DFT results

When HgZn2Te3 in Imm2 is calculated with r2SCAN meta-GGA, the net spin moment is 0.0 μ_B/atom.
When Ir1 Sb2 in P2<sub>1</sub>/c is calculated with r2SCAN meta-GGA, the net spin moment is 0.0 μ_B/atom.
When Ca2 Ir1 O6 Ru1 in C2/m is calculated with r2SCAN meta-GGA, the net spin moment is 0.0 μ_B/atom.
We ran r2SCAN meta-GGA on Ba2 Se3 Zn1 in Pnma and found that its net spin moment is 0.0 μ_B/atom.
When MgGaAl in Pnma is calculated with r2SCAN meta-GGA, the net spin moment is 0.0 μ_B/atom.
When Sn2O3 in R-3 is calculated with HSE06 hybrid DFT, the net spin moment is 0.0 μ_B/atom.
We ran DFT-LDA on Ba1 Cu1 Sn2 in Cmcm and found that its net spin moment is 0.0 μ_B/atom.
When benitoite-type BaSi<sub>4</sub>O<sub>9</sub> is calculated with r2SCAN meta-GGA, the net spin moment is 0.0 μ_B/atom.
We ran r²SCAN+U on chromium niobate in C2/m and found that its net spin moment is 0.0 μ_B/atom.
We ran r²SCAN+rVV10 on Be1 Ga1 In1 Se4 in I-4 and found that its net spin moment is 0.0 μ_B/atom.
We ran r2SCAN meta-GGA on LaFeTeO6 in P-31c and found that its net spin moment is 0.0 μ_B/atom.
We ran r2SCAN meta-GGA on KCu4Sb2 in R-3m and found that its net spin moment is 0.0 μ_B/atom.
We ran r2SCAN meta-GGA on Ag2 Be1 S4 Sn1 in I-42m and found that its net spin moment is 0.0 μ_B/atom.
We ran r²SCAN+rVV10 on Bi2 Pb2 Te5 in P-3m1 and found that its net spin moment is 0.0 μ_B/atom.
We ran r2SCAN meta-GGA on Cs1 Er1 Te3 Zn1 in Cmcm (remark: 4f moments left out) and found that its net spin moment is 0.0 μ_B/atom.
We ran r2SCAN meta-GGA on Ga1 Pt3 Y4 in Pm and found that its net spin moment is 0.0 μ_B/atom.